{"formula": "ScZrAu2Ga2 (0001)", "sg": "P-6m2", "case": "Sc termination above Au and, on the other side, Au termination above Ga", "xc": "DFT (r2SCAN)", "mean surface energy [J/m²]": 1.31, "mean tensile surface stress averaged over directions [N/m]": 0.2}
{"formula": "AgOF (001)", "sg": "P-1", "case": "a half layer of O termination above a half layer of O and Ag", "xc": "DFT (r2SCAN)", "outer atoms move out from slab middle (O) [Å]": -0.72}
{"formula": "Er2Mg2Ru (101)", "sg": "I4/mmm", "case": "a half layer of Ru termination above Mg", "xc": "DFT (r2SCAN)", "tensile surface stress averaged over directions [N/m]": 0.4}
{"formula": "cubic GaP", "case": "(V_Ga + Mg_Ga) complex", "xc": "DFT (r2SCAN)", "remark": "Mg_Ga–v_Ga(-1) can rearrange into a lower defect; Mg_Ga–v_Ga can rearrange into a lower defect", "transition level above valence band (-1/-2) [eV]": 0.56}